Simulation summary

crystal; space group; method; average electron effective mass [m_0]
C11H18CdO10; P-1, triclinic; r2SCAN+rVV10; 3.80
BaTeSe3; Pnma, orthorhombic; r2SCAN+rVV10; 0.84
Tl2TiCl5; Pmmm, orthorhombic; r2SCAN+U+rVV10; 11.00
K3PO3Se; P2_1/m, monoclinic; DFT (r2SCAN); 0.42
Cu2ZnSnSe2S2; Fmm2; DFT (r2SCAN); 0.09
K2Ge(IO3)6; R-3, rhombohedral; DFT (r2SCAN); 1.30
Rb3IO4; Imm2; DFT (r2SCAN); 1.30
Cs2NaPuBr6; Fm-3m, cubic; r2SCAN+rVV10; 47.00
RbMn(NO2)3; R3, rhombohedral; r2SCAN+U; 11.00
CsTlPbBr6; P312; r2SCAN+rVV10; 1.40
SrIn2NpBr8; P2/m; r2SCAN+rVV10; 30.00
HgZrSe2; R-3m, rhombohedral; r2SCAN+rVV10; 0.31
Na4LiAt5; R-3m; r2SCAN+rVV10; 0.21
Ba5Cr3O12F; P6_3, hexagonal; r2SCAN+U; 28.00
Ba2SrAs2; P-3m1, trigonal; r2SCAN+rVV10; 0.42
FrK2Au3Sb2; R-3m; r2SCAN+rVV10; 0.24